First-principles data

[DFT (r2SCAN)] bcc Mo Σ19[-111](532) STGB: distance from the center of the largest interstitial hole to the nearest nucleus = 2.05 Å
[DFT (r2SCAN)] Σ11(113)[1-10] symmetric tilt GB in fcc Ir: distance from the center of the largest interstitial hole to the nearest nucleus = 2.08 Å
[DFT (r2SCAN)] the Σ3 (552)/(112)[1-10] asymmetric tilt grain boundary in bcc Nb: distance from the center of the largest interstitial hole to the nearest nucleus = 2.12 Å
[DFT (r2SCAN)] [001] symmetric tilt Σ25(430) grain boundary in fcc-Cu (remark: may depend on the cell's size): distance from the center of the largest interstitial hole to the nearest nucleus = 2.05 Å
[DFT (r2SCAN)] asymmetric 61.9° grain boundary (1 -5 5)/(-7 -1 1) (Σ17) in CsCl-type RuAl (remark: a lower structure may exist): maximum interstitial hole radius, hole centre to nearest atom centre = 2.12 Å